Computed values

formula & space group & system & functional & VBM depth below vacuum [eV] \\
\hline
Cu2ZnSiTe3S(11-1) surface & Cm, #8 & terminated by half a plane of Zn, with S beneath, from the bulk band edges & r2SCAN meta-GGA & 5.17 \\
Li16Ta2ON8 & R-3 & (0001) surface, ending in 3 Li over 3 N, from the bulk band edges & HSE06 hybrid DFT & 3.94 \\